Formula  Space group  System  Theory  Remark  Result
ordered GaP$_{0.5}$Sb$_{0.5}$  Pmc2$_1$, No. 26  -  PW91  doubtful: the gap is so narrow that the bands may be crossed or inverted  calculated electronic band gap 0.0 eV
Pt2Pd2Se4Te3S  -  sheet  MS2  -  calculated electronic band gap 1.6 eV
Cu2Al3  I4/mmm  (101) surface, 8.2 Å film  GGA-PBEsol  -  surface energy γ 1.3 J/m2
MoS$_2$Se$_2$Sn  P3m1, No. 156  -  r2SCAN+rVV10  -  N(E) within ~0.4 eV of E$_F$ 0.208 states/eV per atom
Ag  R-3m  (10-11) surface, 12.3 Å film  GGA-PBEsol  -  N(E) within ~0.2 eV of E$_F$ 0.283 states/eV per atom
In3Al2P3As2  Cm  neutral O interstitial, 30-atom cell, from the pure elements  GGA-PBE  doubtful  E$_f$ -2.0 eV
S$_4$SnTi(110) slab  Imma, No. 74  12.5 Å film  RPBE  -  electron affinity (EA) 5.4 eV
Sc2In2AlN5  Imm2  -  GGA-PBE  -  unit-cell parameter a 3.192 angstrom; length of lattice vector b 4.556 angstrom; c-axis lattice parameter 15.95 angstrom
AuPdSn$_8$  -  (010)-oriented slab, about 12 Å thick (on the ordered crystal's own axes), with Bi for the outermost Sn  GGA-PBE  -  average nearest-neighbor distance ⟨d$_{NN}$⟩ 2.876 angstrom; thickness t measured between outermost atomic centres 9.238 angstrom; nearest-neighbour distance from a substitution site to the rest of the slab 2.954 angstrom
Ge2SiN4  I-42d  neutral Si-on-Ge antisite, 28-atom cell  GGA-PBE  -  calculated largest eigenvalue gap in the neighborhood of the Fermi level 2.273 eV; calculated E$_{gap}$ (HOMO-LUMO) 2.273 eV
LaN$_3$Y$_2$  P$\bar{3}$m1, No. 164  S substituting for N (S$_\text{N}$) (next to 3 La and 3 Y), 1 in 12  WC  -  calculated E$_{gap}$ (HOMO-LUMO) 0.000 eV
CdPbTe$_2$(11$\bar{2}$0) slab  R$\bar{3}$m, No. 166  6.7 Å film  GGA-PBE  -  ionization energy 4.6 eV